Computed values

| formula | symmetry | case | theory | result | experiment |
|---|---|---|---|---|---|
| tetragonal Ce₂Pt₄ZnSn₃ | P4̄m2 | -1.5% (110) biaxial strain | DFT (PBEsol) | cell length a 4.446 Å; lattice parameter c 10.58 Å; density ρ 11.78 g/cc; average nearest-neighbor distance ⟨dNN⟩ 2.728 Å; distance from tin to the closest atom in its first coordination shell 2.545 Å; distance from tin to the furthest atom in its first coordination sphere 2.631 Å | - |
| triclinic ScAgSn₂Se₄ | P1̄ | chemically ordered, P1̄ | DFT (r2SCAN) | density ρ 5.892 g/cc; average nearest-neighbor distance ⟨dNN⟩ 2.788 Å; cell length a 8.296 Å; unit cell dimension b 8.337 Å; lattice parameter c 10.76 Å | - |
| monoclinic ordered TiSi₀.₇₅Ge₀.₂₅ | P2/m | uniaxial strain ε = +3% along [100] | PET-OMAD-S (machine-learned potential) | mean atomic volume 15 Å^3/atom | - |
| body-centered tetragonal NbO₂ | I4₁/a | - | hybrid DFT (HSE06) | formation energy from the elements -2.6 eV/atom | formation enthalpy -194 kcal/mol, or -2.8 eV/atom (298 K) |
| hexagonal Mo₄GaPbC₂ | P6̄m2 | - | AM05 | N(E) within ~0.2 eV of EF 0.621 states/eV per atom | - |
| orthorhombic ordered Cd₀.₅Hg₀.₅S₀.₅Se₀.₅ | Ima2 | +2% (001) biaxial strain | PET-OMAD-S (machine-learned potential) | ΔE vs. the undeformed cell 2.430 meV/atom; average in-plane stress (σxx + σyy)/2 (tensile > 0) 0.730 GPa | - |
| Al2TaNbO8 | Cm | -3% biaxial strain in the (100) plane | SevenNet-0+D3(BJ) (machine-learned potential) | mean atomic volume 12 Å^3/atom | - |
| BaSrMg2In6 | C222 | -4.5% biaxial strain in the (001) plane | PET-OMat-S (machine-learned potential) | mean atomic volume 28 Å^3/atom | - |
| rhombohedral WMoRuCo₃ | R3m | - | DFT (PBEsol) | mean atomic volume 12 Å^3/atom | - |
| cubic Sr₂CoWO₆ | Fm3̄m | - | LDA+U | magnetization M 0.3 μB per atom | - |
| tetragonal Fe₆Sc₂N | P4/mmm | using the Fe₆Ga₂N cell parameters | HLE17 | N(E) within ~0.2 eV of EF 0.604 states/eV per atom; spin polarization near EF -72.65 %; maximum atom-resolved spin moment 2.342 Bohr magnetons | - |
| tetragonal PtNi₄ | I4/mmm | - | SevenNet-l3i5 (machine-learned potential) | bulk modulus B 231 GPa | - |